Calculated properties

Crystal, Symmetry, Theory, Calculated band gap [eV]
MgRbSb, "P4/nmm, #129", HSE06, 1.64